DFT results

Compound; Symmetry; Case; Functional; Remark; Result
InP; F-43m, No. 216; P-site C in the core of the 90° P-core Shockley partial, Burgers vector 1/6⟨112⟩, line along ⟨110⟩, glide plane (111), core structure: glide set, with the double-period reconstruction, one defect per 16.7 Å of line; HSE06 on r²SCAN geometries; not checked against measurements; "stable q (core site, EF − EV = Eg/2) -1 e; ground-state charge of the defect in bulk material away from the dislocation, EF at the middle of the band gap -1 e"
Ge; Fd-3m, No. 227; substitutional Ni on the Ge site at the Lomer dislocation core, Burgers vector 1/2⟨110⟩, line along ⟨110⟩, glide plane (001), core structure: 5/7 ring, one defect per 16.1 Å of line; HSE06 on r²SCAN geometries; "not checked against measurements; an electronic state is unsure; the crystal between the cell's cores is strongly sheared"; "ground-state charge of the core-segregated defect, Fermi level 12% of the gap above the valence band edge -1 e; ground-state charge of the defect in bulk material away from the dislocation, Fermi level 12% of the gap above the valence band edge 0.00 e; ε(0/-1) − E_VBM in the bulk 0.10 eV; ε(-1/-2) − E_VBM in the bulk 0.40 eV"